First-principles data

crystal & system & theory & remark & result \\
\hline
amorphous In-Zn-O with In:Zn = 1:3 & Zn atom (bonded to 4 O; 3.66 Å from the defect) at an O vacancy (charge +2; the missing O was bonded to 1 In and 3 Zn; nearest metals Zn at 2.3 Å, Zn at 2.3 Å, Zn at 2.5 Å, In at 2.5 Å and Zn at 3.1 Å) & DFT (r2SCAN) & such values missed their lab check; a learned potential made the glass; includes a lasting rearrangement of the glass & ⁶⁷Zn quadrupolar coupling constant C_Q 22.1 MHz; EFG asymmetry parameter η 0.77 \\
amorphous In-Ga-Zn-O (In:Ga:Zn = 1:3:2) & Zn atom (bonded to 5 O at 1.96 to 2.20 Å), defect-free, quenched sample 8 & LAK on r²SCAN geometries & such values missed their lab check; a learned potential made the glass & ⁶⁷Zn quadrupolar coupling constant C_Q -5.8 MHz \\
amorphous Ga-Zn-O with Ga:Zn = 1:5 & Zn atom (bonded to 4 O; 2.72 Å from the defect) at an O vacancy (charge 0; the missing O was bonded to 1 Ga and 2 Zn; nearest metals Zn at 1.6 Å, Zn at 1.6 Å, Ga at 2.4 Å, Zn at 2.7 Å and Zn at 2.8 Å) & HSE06 on r²SCAN geometries & such values missed their lab check; a learned potential made the glass & ⁶⁷Zn quadrupolar coupling constant C_Q -16.7 MHz \\
amorphous In-Ga-Zn-O (In:Ga:Zn = 2:3:1) & Zn atom (bonded to 4 O; 2.32 Å from the defect) at an O vacancy (charge +2; the missing O was bonded to 1 In, 1 Ga and 1 Zn; nearest metals Zn at 2.3 Å, In at 2.4 Å, Ga at 2.6 Å, In at 3.0 Å and In at 3.2 Å) & HSE06 on r²SCAN geometries & such values missed their lab check; a learned potential made the glass; includes a lasting rearrangement of the glass; the sign means little, as η is near 1 & ⁶⁷Zn quadrupolar coupling constant C_Q 15.5 MHz \\
amorphous In-Ga-Zn oxide (In:Ga:Zn = 1:2:1) & Zn atom (bonded to 5 O at 1.96 to 2.17 Å), defect-free, quenched sample 8 & LAK on r²SCAN geometries & such values missed their lab check; a learned potential made the glass & ⁶⁷Zn quadrupolar coupling constant C_Q -17.8 MHz \\
amorphous In-Zn-O with In:Zn = 5:1 & Zn atom (bonded to 4 O; 3.33 Å from the defect) at an O vacancy holding one H (charge -1; as H on metal; the missing O was bonded to 3 In; nearest metals In at 1.9 Å, In at 2.0 Å, In at 3.4 Å, In at 3.5 Å and Zn at 3.5 Å) & LAK on r²SCAN geometries & such values missed their lab check; a learned potential made the glass; it may ionize in a larger cell; metals trap two of the electrons, and in HSE06 such forms are almost never as stable as charge +1 & ⁶⁷Zn quadrupolar coupling constant C_Q 37.2 MHz \\
amorphous In-Ga-Zn oxide (In:Ga:Zn = 1:3:6) & Zn atom (bonded to 4 O at 1.96 to 2.07 Å) (the higher in coupling of 2 such), defect-free, quenched sample 8 & LAK on r²SCAN geometries & such values missed their lab check; a learned potential made the glass & ⁶⁷Zn quadrupolar coupling constant C_Q 16.4 MHz \\
amorphous In-Zn oxide (In:Zn = 1:1) & Zn atom (bonded to 4 O; 3.89 Å from the defect) at an O vacancy (charge +2; the missing O was bonded to 2 In and 2 Zn; nearest metals Zn at 2.1 Å, Zn at 2.2 Å, In at 2.3 Å, In at 2.8 Å and In at 3.3 Å) & LAK on r²SCAN geometries & such values missed their lab check; a learned potential made the glass & ⁶⁷Zn quadrupolar coupling constant C_Q 27.7 MHz \\
amorphous In-Zn-O with In:Zn = 1:2 & Zn atom (with a share of the trapped electrons; neighbours O at 1.98, 2.01 and 2.04 Å; nearest metal In at 2.56 Å; 1.89 Å from the defect) at an O vacancy holding one H (charge -1; as H on metal; the missing O was bonded to 2 In and 2 Zn; nearest metals Zn at 1.9 Å, In at 1.9 Å, Zn at 2.4 Å, In at 2.6 Å and Zn at 3.0 Å) & DFT (r2SCAN) & such values missed their lab check; a learned potential made the glass; it may ionize in a larger cell; metals trap two of the electrons, and in HSE06 such forms are almost never as stable as charge +1 & ⁶⁷Zn quadrupolar coupling constant C_Q 13.6 MHz; EFG asymmetry parameter η 0.43 \\
amorphous InGaZnO4 & Zn atom (with a share of the trapped electrons; neighbours O at 2.06, 2.16, 2.17 and 2.26 Å; nearest metal Ga at 2.60 Å; 1.94 Å from the defect) at an O vacancy holding one H (charge -1; as H on metal; the missing O was bonded to 2 Ga and 1 Zn; nearest metals Ga at 1.4 Å, Zn at 1.9 Å, Ga at 2.3 Å, Ga at 3.0 Å and Zn at 3.4 Å) & LAK on r²SCAN geometries & such values missed their lab check; a learned potential made the glass; it may ionize in a larger cell; metals trap two of the electrons, and in HSE06 such forms are almost never as stable as charge +1 & ⁶⁷Zn quadrupolar coupling constant C_Q -15.2 MHz; EFG asymmetry parameter η 0.73 \\
amorphous In-Zn-O with In:Zn = 2:1 & Zn atom (bonded to 4 O; to 5 O without the defect; 3.98 Å from the defect) at interstitial H (charge -1; as a hydroxyl; nearest metals In at 2.4 Å, In at 2.7 Å, In at 2.7 Å, In at 3.3 Å and In at 3.4 Å) & HSE06 on r²SCAN geometries & such values missed their lab check; a learned potential made the glass; it may ionize in a larger cell; metals trap two of the electrons, and in HSE06 such forms are almost never as stable as charge +1; the sign means little, as η is near 1 & ⁶⁷Zn quadrupolar coupling constant C_Q -31.6 MHz \\
amorphous In-Ga-Zn-O (In:Ga:Zn = 3:1:1) & Zn atom (bonded to 4 O; 2.73 Å from the defect) at an O vacancy with one H 2.1 Å away (charge -1; as H on metal; the missing O was bonded to 1 In and 3 Zn; the metals nearest to the vacant site are Zn at 1.6 Å, Zn at 1.9 Å, In at 2.0 Å, Zn at 2.7 Å and Zn at 3.3 Å) & HSE06 on r²SCAN geometries & such values missed their lab check; a learned potential made the glass; it may ionize in a larger cell; metals trap two of the electrons, and in HSE06 such forms are almost never as stable as charge +1 & ⁶⁷Zn quadrupolar coupling constant C_Q 27.5 MHz \\
amorphous In-Zn-O with In:Zn = 1:5 & Zn atom (neighbours O at 1.95, 1.97 and 1.98 Å; H at 1.66 Å; nearest metal Zn at 2.92 Å; 1.66 Å from the defect) at an O vacancy with one H 2.6 Å away (charge +1; as H on metal; the missing O was bonded to 1 In and 3 Zn; the metals nearest to the vacant site are Zn at 2.4 Å, Zn at 2.6 Å, Zn at 2.7 Å, In at 2.9 Å and Zn at 3.1 Å) & DFT (r2SCAN) & such values missed their lab check; a learned potential made the glass; includes a lasting rearrangement of the glass & ⁶⁷Zn quadrupolar coupling constant C_Q 13.2 MHz; EFG asymmetry parameter η 0.81 \\
amorphous In-Ga-Zn-O (In:Ga:Zn = 5:1:6) & Zn atom (bonded to 4 O; 3.57 Å from the defect) at interstitial H (charge -1; as H on metal; nearest metals Zn at 1.7 Å, Zn at 1.8 Å, Zn at 2.9 Å, Zn at 2.9 Å and In at 3.1 Å) & LAK on r²SCAN geometries & such values missed their lab check; a learned potential made the glass; usually not the lowest form at this charge & ⁶⁷Zn quadrupolar coupling constant C_Q 28.1 MHz \\
amorphous Ga-Zn-O with Ga:Zn = 1:2 & Zn atom (bonded to 4 O; 3.82 Å from the defect) at an O vacancy (charge 0; the missing O was bonded to 2 Ga and 2 Zn; nearest metals Ga at 1.5 Å, Zn at 1.5 Å, Ga at 1.9 Å, Zn at 2.9 Å and Ga at 3.5 Å) & HSE06 on r²SCAN geometries & such values missed their lab check; a learned potential made the glass & ⁶⁷Zn quadrupolar coupling constant C_Q 14.9 MHz \\
amorphous In-Ga-Zn-O (In:Ga:Zn = 3:2:1) & Zn atom (bonded to 5 O; 2.54 Å from the defect) at interstitial H (charge +1; as a hydroxyl; nearest metals Ga at 2.4 Å, Zn at 2.5 Å, Ga at 2.8 Å, Zn at 2.9 Å and Ga at 3.1 Å) & DFT (r2SCAN) & such values missed their lab check; a learned potential made the glass & ⁶⁷Zn quadrupolar coupling constant C_Q -11.8 MHz; EFG asymmetry parameter η 0.70 \\